Calculated properties

| crystal | system | method | remark | result |
|---|---|---|---|---|
| the gas-phase ligand exchange TiBr4 + SiH2I2 → TiBr3I + SiH2BrI | - | ωB97M-V//ωB97X-D3(BJ) | not checked against measurements | molar reaction enthalpy ΔrH at T = 298 K 2.0 kJ mol⁻¹; Gibbs free energy of the products relative to the reactants at 100 °C and 1 bar -3.9 kJ mol⁻¹; Gibbs free energy of the products relative to the reactants at 200 °C and 1 bar -5.4 kJ mol⁻¹; Gibbs free energy of the products relative to the reactants at 300 °C and 1 bar -6.8 kJ mol⁻¹; Gibbs free energy of the products relative to the reactants at 400 °C and 1 bar -8.3 kJ mol⁻¹ |
| gas-phase reaction Se(OtBu)2 + NH3 → Se(NH2)(OtBu) + tBuOH | - | ωB97M-V//PBE0-D3(BJ) | not checked against measurements | ΔH(298 K) of reaction -2.5 kJ mol⁻¹; Gibbs free energy change of the reaction at 298 K and 1 bar -14 kJ mol⁻¹; Gibbs free energy change of the reaction at 500 K and 1 bar -24 kJ mol⁻¹; Gibbs free energy change of the reaction at 700 K and 1 bar -34 kJ mol⁻¹ |
| gas-phase oxidative-addition pathway from Co(CH2CHCH2)(CO)2 + SiH4 to CoH(CH2CHCH2)(SiH3)(CO)2 | - | r2SCAN-D4//ωB97X-D3(BJ) | the same calculation in ωB97M-V missed its lab check on transition metals' reaction enthalpies; the bond is only partly broken in the product | molar reaction enthalpy ΔrH at T = 298 K -43.5 kJ mol⁻¹ |
| gas-phase reaction CH3CHCHN(CH3)CH3 → HN(CH3)2 + CH3CCH | - | r2SCAN+rVV10//PBE0-D3(BJ) | not checked against measurements | enthalpy change for the reaction at 298 K 160.9 kJ mol⁻¹ |
| gas-phase reaction SiH3Cl + H2O → SiH2Cl(OH) + H2 | - | r2SCAN-D4//PBE0-D3(BJ) | - | ΔH(298 K) of reaction -94.7 kJ mol⁻¹ |
| gas-phase reaction Ge(iPr-amd)2 + H2O → Ge(OH)(iPr-amd) + HiPr-amd | iPr-amd: N,N'-diisopropylacetamidinato | ωB97M-V//PBE0-D3(BJ) | not checked against measurements | ΔH(298 K) of reaction -18.3 kJ mol⁻¹; Gibbs free energy change of the reaction at 298 K and 1 bar -43 kJ mol⁻¹; Gibbs free energy change of the reaction at 500 K and 1 bar -60 kJ mol⁻¹; Gibbs free energy change of the reaction at 700 K and 1 bar -76 kJ mol⁻¹ |
| protonolysis channel of the gas-phase TiF4 + (CH3)3CNH2 reaction leading to Ti((CH3)3CNH)F3 + HF | - | r2SCAN-D4//ωB97X-D3(BJ) | the same calculation in ωB97M-V missed its lab check on transition metals' reaction enthalpies | molar reaction enthalpy ΔrH at T = 298 K 80.5 kJ mol⁻¹ |
| the gas-phase reaction CuI → Cu + I | - | ωB97M-V//PBE0-D3(BJ) | not checked against measurements | enthalpy change for the reaction at 298 K 269.5 kJ mol⁻¹ |
| gas-phase reaction IrF5 + NH3 → IrF4(NH2) + HF | - | r2SCAN-D4//PBE0-D3(BJ) | not checked against measurements; a ground state's spin is unsure | ΔH(298 K) of reaction -102.7 kJ mol⁻¹ |
| gas-phase reaction AsH2(tBu) + H2O → AsH2(OH) + isobutane | - | r2SCAN-D4//PBE0-D3(BJ) | not checked against measurements | ΔH(298 K) of reaction 4.5 kJ mol⁻¹ |
| gas-phase reaction Cu(hfac)(cod) → Cu(cod) + hfac | cod: 1,5-cyclooctadiene, hfac: hexafluoroacetylacetonate | optB88-vdW//PBE0-D3(BJ) | not checked against measurements | enthalpy change for the reaction at 298 K 491.2 kJ mol⁻¹ |
| gas-phase reaction SiH3Cl + HF → SiH3F + HCl | - | ωB97M-V//PBE0-D3(BJ) | - | ΔH(298 K) of reaction -36.3 kJ mol⁻¹; Gibbs free energy change of the reaction at 298 K and 1 bar -37 kJ mol⁻¹; Gibbs free energy change of the reaction at 500 K and 1 bar -37 kJ mol⁻¹; Gibbs free energy change of the reaction at 700 K and 1 bar -36 kJ mol⁻¹ |